DFT results

Formula; Space group; Case; Method; Result
Heusler Ag₂LiSn; -; substitutional hafnium impurity at the tin site (Hf_Sn), 1/8 substitution; r2SCAN; "a-axis lattice constant 6.631 angstrom; average distance from the dopant site to its 8 nearest neighbors 2.822 angstrom; volumetric strain based on volume per atom 0.376 %"
BiSbSeTe₂; Pm; -; PBE+D3(BJ); "a-axis lattice constant 7.336 angstrom; b-axis length 4.251 angstrom; c lattice constant 10.17 angstrom; conventional unit-cell parameter β 103.1 degrees"
Si₄TaTi; C2; substitutional tungsten impurity at the tantalum site (W_Ta), 1/5 substitution; PBEsol; "a-axis lattice constant 3.520 angstrom; b-axis length 13.58 angstrom; c lattice constant 3.564 angstrom; average distance from the dopant site to its 10 nearest neighbors 2.679 angstrom; volumetric strain based on volume per atom -0.504 %"
Ni3CuAl4; Cmmm; -; PBEsol; "a-axis lattice constant 5.797 angstrom; b-axis length 11.47 angstrom; c lattice constant 2.887 angstrom; mass per unit volume 6.014 g/cm³; mean nearest-neighbour distance 2.488 angstrom; mean Cu–neighbor distance (14 nearest neighbors) 2.682 angstrom"